Calculated properties

PET-MAD-S 1.6 (machine-learned potential) gives Cu2Si (Cmcm, no. 63) a B_0 of 133 GPa.